{"formula": "Cd4Sb6ICl", "sg": "C2", "xc": "r2SCAN", "average nearest-neighbor distance at the 2-coordinate Sb site [Å]": 2.817}